Computed values

According to DFT-r2SCAN, kotulskite (PdTe) (P63/mmc) has an energy of formation of -0.35 eV per atom. In experiments on it, the formation enthalpy is -9 kcal/mol (298 K).

According to DFT (LDA), the (010) face of HgN2 (#12) (8.7 Å film) has an ionization potential of 5.16 eV.

According to r2SCAN+D3(BJ), the (001) surface of RhNbO4 (P2/c) (10.2 Å film) has a surface energy of 1.82 J/m².

At the DFT-HSE06 level, Ca10LiIn (#2) shows an energy of formation of -0.07 eV per atom.

At the r2SCAN+SOC level, substitutional Pt on the Pd site (site 1 of 4) in Ca2Pd9Bi (#123) (1 in 18) shows a substitution energy of 0.32 eV.

According to r2SCAN+D3(BJ), a freestanding sheet of Sn2PtS6 (#12) (1 layer) has a computed smallest direct gap of 2.226 eV.

At the HSE12s level, Al2S2Te (#12) shows a computed band gap of 1.25 eV.

According to SOGGA, a neutral vacant As site (site 2 of 2) in In4NAs3 (#38) (32-atom cell) has a density of states within about 0.4 eV of the Fermi level of 0.131 states/eV per atom.

According to r2SCAN+rVV10, MnCo4 (#87) has a volume of 11.3 Å³ per atom.

According to DFT-PBEsol, a neutral Sr vacancy in Sr3Ni4Ge4 (I-43m) (33-atom cell, from the pure elements) has a defect formation energy of 2.09 eV.

According to DFT-HSE06, neutral Nb on the Sn site (4-fold site) in Nb4Pt5Sn5 (#82) (28-atom cell, from the pure elements) (remark: doubtful: it includes the strain energy of another functional's geometry) has a defect formation energy of 3.13 eV.

At the AM05 level, the (001) surface of LiMgCl2Br (P21/m) (9.0 Å film) shows a surface energy of 0.26 J/m².